Calculated properties

When Cs2Sn2Br4ClI [Amm2, #38] is calculated with DFT (LDA) (remark: doubtful: the cell and its end members may not have kept one structure), the energy of mixing ΔE_mix (reference states: Cs2Sn2Cl5I and Cs2Sn2Br5I, both in space group Amm2) is -3.990 meV/atom.